Computed values

| crystal | symmetry | system | method | work function [eV] |
|---|---|---|---|---|
| (101)-oriented Cr$_{2}$NbO$_{6}$ surface | P4$_{2}$/mnm, No. 136 | - | r2SCAN meta-GGA | 6.29 |
| (010)-oriented CoCu$_{4}$Ge surface | P2$_{1}$/m, No. 11 | - | r2SCAN meta-GGA | 4.81 |
| (10$\bar{1}$0)-oriented Sc$_{4}$InN$_{3}$ surface | P6$_{3}$/mmc, No. 194 | - | r2SCAN meta-GGA | 3.05 |
| CoNiSi2 | P21/m | (10-1) surface, no spin | r2SCAN meta-GGA | 5.12 |
| (001)-oriented Rb$_{2}$Pt$_{2}$In surface | Immm, No. 71 | - | r2SCAN+rVV10 | 1.68 |
| Fe2CoAl8 | C2/m | (40-1) surface | r2SCAN meta-GGA | 3.97 |
| (01$\bar{1}$2)-oriented Sm$_{2}$TaC$_{2}$N surface | P$\bar{3}$m1, No. 164 | - | r2SCAN meta-GGA | 3.04 |
| (211)-oriented MgHf$_{3}$O surface | Pm$\bar{3}$m, No. 221 | - | r2SCAN+rVV10 | 3.79 |
| (10$\bar{1}$3)-oriented ZrCuSn surface | P6$_{3}$/mmc, No. 194 | - | r2SCAN meta-GGA | 3.87 |
| ThRu2Si2 | Fddd | (110) surface | r2SCAN meta-GGA | 3.98 |
| TaPt3 | Pmmn | (001) surface | r2SCAN meta-GGA | 5.24 |
| (112)-oriented UTaC$_{2}$ surface | Pnma, No. 62 | - | r2SCAN meta-GGA | 4.03 |